DFT results

- Zr<sub>3</sub>Te<sub>2</sub> (#139): r2SCAN magnetization M 0.00 μB per atom
- BaHf<sub>3</sub>N<sub>4</sub> (#194), (0001) surface: r2SCAN WF 2.83 eV
- Zr<sub>3</sub>Ga<sub>2</sub> (#127), (301) surface: r2SCAN surface energy 1.92 J/m²
- Zr2Ag3 (P4/nmm): r2SCAN+rVV10 formation energy per atom -0.09 eV per atom
- LiYI<sub>4</sub> (#10): r2SCAN+D4 bulk elastic modulus 12 GPa
- Mg<sub>3</sub>Ag<sub>6</sub>Ga (#11), neutral vacant Ag site (Va<sub>Ag</sub>), Ag-rich: r2SCAN formation energy E<sub>f</sub> 0.43 eV
- Bi<sub>2</sub>In<sub>4</sub>S<sub>9</sub> (#11): HSE06 with spin-orbit coupling offset of the lowest direct bandgap above the fundamental bandgap (HSE06 hybrid functional with spin–orbit interaction) 0.05 eV, HSE06 band gap reduction due to spin-orbit coupling 0.30 eV
- CdZnSeS (R3m): r2SCAN density ρ 5.01 g/cm3, signed distance to the hull of all other phases (positive above) 86 meV atom⁻¹, atomisation energy per atom 2.79 eV per atom
- Cd<sub>2</sub>SnGeAs<sub>4</sub> (#82), H interstitial (H<sub>i</sub>): a hydrogen-like model (on r2SCAN+rVV10's band mass) (remark: a hydrogen-like estimate) donor level below the CBM (HSE06) 0.00 eV, HSE06 trap depth of the deepest defect level, relative to the nearest band edge 0.00 eV
- spinel cobalt ferrite, gap: HSE06, wavelength: 589, thickness: 500: an independent-particle absorption spectrum (r2SCAN+U, shifted to HSE06's gap) calculated optical absorption edge minus bandgap 1.10 eV, n at 589 nm 2.36, optical anisotropy Δn (589 nm) 0.000 [observed: refractive index = 2.48 (at 589 nm)]
- Zn3O(SO4)2 (C2/c): r2SCAN+rVV10 calculated E<sub>g</sub> 4.22 eV
- Hf<sub>4</sub>AuC<sub>2</sub>N (#166): r2SCAN average volume per atom 14.2 Å³/atom